Calculated properties

A S–vacancy defect pair (S_O–V_O) in ZnO (charge 0, Cs symmetry) was studied in PBEsol at r2SCAN's lattice, where its ⟨d(S–Zn)⟩ over 4 Zn neighbors of the defect S equals 2.253 angstrom.